Simulation summary

1. monoclinic ordered Mg0.25Zn0.75S0.5Te0.5 (C2), [100] axis strained uniaxially by +1.6%: evGW0@r2SCAN calculated bandgap energy 3.07 eV
2. trigonal Cl1 Fe1 Li1 O6 (P312): TM ΔE_f -0.52 eV per atom
3. triclinic ordered AlP0.4Sb0.4As0.2 (P1): PET-MAD-S 1.6 (machine-learned potential) K_0 64 GPa
4. orthorhombic aluminum vanadate (Cmcm): DFT-PBEsol volume 10.8 Å³/atom